{"compound": "Ir(111) with one fcc-bound O atom per four top-layer Ir atoms (2×2 periodicity)", "system": "surface O atom (bonded to H, and to Si of the adsorbate; 2.0 Å above the adsorbate-free surface's top heavy atom) beside reacted SiH3(NEt2) (split into C4H11NSi (on Ir and O), OH (with O from the slab, with no bond to the surface) and H (on Ir)), at a coverage of 0.98/nm²", "method": "r2SCAN+rVV10", "remark": "other products may be lower", "O-H bond distance [Å]": 0.96, "surface–adsorbate O–Si bond length [Å]": 1.65}
{"compound": "GaN(0001), with OH on three in four of the top Ga atoms and H2O on the rest", "system": "surface O atom (bonded to H and Ga; accepting 2 H bonds from O, donating an H bond to F; 0.1 Å below the adsorbate-free surface's top heavy atom) beside reacted MoF6 (turned into F6MoO (with O from the slab, on Ga)), coverage 0.95 per nm²", "method": "r2SCAN+rVV10", "remark": "the slab has an unscreened polarization field; the surface is metastable, as it has a lower form; other products may be lower", "O-H bond distance [Å]": 0.97, "O-Ga bond distance [Å]": 1.84, "shortest H···acceptor distance among hydrogen bonds accepted from O [Å]": 1.67, "r(H···F) as hydrogen-bond donor [Å]": 1.74}
{"compound": "hydroxylated monoclinic ZrO2(-111), with 4.5 bridging OH per nm²", "system": "surface O atom (bonded to H and Zr, and to Hf of the adsorbate; 0.3 Å above the adsorbate-free surface's top heavy atom) beside intact adsorbed Hf(NEtMe)4, coverage 0.75 per nm²", "method": "r2SCAN+rVV10", "remark": "at best metastable, as a reacted form is lower; a bond of the surface opens", "O-H bond distance [Å]": 0.96, "O-Zr bond distance [Å]": 2.15, "surface–adsorbate O–Hf bond length [Å]": 2.17}
{"compound": "hydroxyl-covered (0001) face of alpha-Al2O3 bearing 15.3 bridged OH groups per square nanometre", "system": "surface O atom (bonded to H and 2 Al, and to Al of the adsorbate; level with the adsorbate-free surface's top heavy atom) beside the adsorbed product of the step O-AlMeCl* + O3 → O-AlCl(CH2-OOOH)* (earlier: AlMe2Cl monomer binds at O-H and loses Me as CH4), at a coverage of 0.73/nm²", "method": "r2SCAN+rVV10", "remark": "the product may have lower forms", "O-H bond distance [Å]": 0.97, "min. O-Al bond distance [Å]": 1.90, "length of the longest oxygen–aluminum bond [Å]": 2.03, "surface–adsorbate O–Al bond length [Å]": 1.99}
{"compound": "β-phase Ga2O3 (010) facet with a hydroxyl layer of 5.8 terminally bound and 5.8 bridge-bonded OH per nm²", "system": "surface O atom (bonded to H and Ga, and to Ga of the adsorbate; 0.3 Å below the adsorbate-free surface's top heavy atom) beside the adsorbed product of the step O-GaEt2* + H2O → O-GaEt(OH)* + C2H6 (earlier: GaEt3 binds at O-H and loses Et as C2H6), at a coverage of 0.73/nm²", "method": "r2SCAN+rVV10", "remark": "the product may have lower forms", "O-H bond distance [Å]": 0.96, "O-Ga bond distance [Å]": 1.96, "surface–adsorbate O–Ga bond length [Å]": 1.96}
{"compound": "clean Pt(111) surface", "system": "O atom (bonded to H, and to 2 Pt of the surface) of intact adsorbed OH, at a coverage of 0.94/nm²", "method": "r2SCAN+rVV10", "O-H bond distance [Å]": 0.97, "d(O–Pt_surf) [Å]": 2.13, "height z (z = 0 at the top heavy atom of the adsorbate-free surface) [Å]": 1.6}
{"compound": "amorphous InGaZnO4 with 6.9 OH per nm²", "system": "O atom (in C2H6AlO; bonded to H and Al; accepting an H bond from O) of the adsorbed product of the step O-AlEt2* + H2O → O-AlEt(OH)* + C2H6 (earlier: AlEt3 monomer binds at O-H and loses Et as C2H6), coverage 0.86 per nm²", "method": "r2SCAN+rVV10", "remark": "one small patch, and a learned potential made the glass; the surface is metastable, as it has a lower form; the product may have lower forms", "O-H bond distance [Å]": 0.96, "O-Al bond distance [Å]": 1.74, "hydrogen-bond distance to the H of the donor O–H group [Å]": 1.78, "height z (z = 0 at the top heavy atom of the adsorbate-free surface) [Å]": -0.1}
{"compound": "hydroxylated monoclinic HfO2(-111), with 2.3 terminal OH, 2.3 bridging OH and 2.3 H2O per nm²", "system": "surface O atom (bonded to H and Hf, and to Al of the adsorbate; level with the adsorbate-free surface's top heavy atom) beside the adsorbed product of the step O-H* + AlMe2(OiPr) → O-AlMe(OiPr)* + CH4, coverage 0.76 per nm²", "method": "r2SCAN+rVV10", "remark": "the product may have lower forms", "O-H bond distance [Å]": 0.96, "O-Hf bond distance [Å]": 2.24, "surface–adsorbate O–Al bond length [Å]": 1.79}
{"compound": "SiO2(101) (α-cristobalite, single SiOH: 4.9 nm⁻²)", "system": "surface O atom (bonded to H and Si, and to Sc of the adsorbate; level with the adsorbate-free surface's top heavy atom) beside the adsorbed product of the step O-Sc(C5H5)2* + O3 → O-Sc(C5H5)(C5H5O3)* (earlier: ScCp3 binds at O-H and loses Cp as CpH), at a coverage of 0.61/nm²", "method": "r2SCAN+rVV10", "remark": "the product may have lower forms", "O-H bond distance [Å]": 0.97, "O-Si bond distance [Å]": 1.68, "surface–adsorbate O–Sc bond length [Å]": 2.23}
{"compound": "(0001)-oriented β-Si3N4 with surface concentrations of 6.0 × 10¹⁴ NH2/cm² and 6.0 × 10¹⁴ NH/cm²", "system": "O atom (in a molecule with no bond to the surface; bonded to H and C; accepting an H bond from N, donating an H bond to N) of intact adsorbed tBuCOOH, at a coverage of 0.67/nm²", "method": "r2SCAN+rVV10", "O-H bond distance [Å]": 1.05, "O-C bond distance [Å]": 1.32, "hydrogen-bond distance to the H of the donor N–H group [Å]": 2.29, "r(H···N) as hydrogen-bond donor [Å]": 1.58, "height z (z = 0 at the top heavy atom of the adsorbate-free surface) [Å]": 1.9}
{"compound": "Ge(100)-2×1 surface saturated with H–Ge–Ge–OH dimers, all oriented the same way within a row", "system": "surface O atom (bonded to H, and to Si of the adsorbate; donating an H bond to O; 0.1 Å below the adsorbate-free surface's top heavy atom; one of 2 alike) beside reacted SiH2I2 (split into H3IO2Si (with H2O2 from the slab, with no bond to the surface), H (on Ge) and I (on Ge)), at a coverage of 0.78/nm²", "method": "r2SCAN+rVV10", "remark": "other products may be lower", "O-H bond distance [Å]": 0.98, "surface–adsorbate O–Si bond length [Å]": 1.62, "r(H···O) as hydrogen-bond donor [Å]": 1.74}